We ran HSE06 on r2SCAN geometries on a Zn atom (bonded to 5 O; 3.68 Å from the defect) at an O vacancy holding one H (charge +1; as H on metal; the missing O was bonded to 3 In and 1 Zn; nearest metals In at 2.1 Å, In at 2.3 Å, In at 2.4 Å, Zn at 2.4 Å and Zn at 3.0 Å) in a-InGaZnO4 (remark: such values missed their lab check; a learned potential made the glass) and found that its ⁶⁷Zn quadrupole coupling constant (C_Q) is 31.0 MHz.